First-principles data

methyl-functionalized amorphous SiO$_{2}$ (model of SiOCH) with 2.8 Si-CH$_{3}$/nm² and 1.4 OH/nm², reaction O-H* + RuCp2 → O-Ru(C5H5)* + CpH (RuCp2 = bis(cyclopentadienyl)ruthenium) at a full inhibitor layer of bis(dimethylamino)dimethylsilane (bound by SiMe2(NMe2)2 + H* → SiC4H12N* + C2H7N; 0.7 per nm²), surface cell area 1.45 nm² | r2SCAN+rVV10 (remark: one patch of a glass that a learned potential made; the slab may have a lower form) | TS bond length of the reacting H–C pair 1.34 Å | TS bond length of the reacting Ru–O pair 2.12 Å | TS bond length of the reacting O–H pair 1.27 Å | shortest of 5 reacting Ru–C distances in the TS geometry 2.17 Å | reacting ruthenium–carbon distance at the transition state, longest of 5 3.07 Å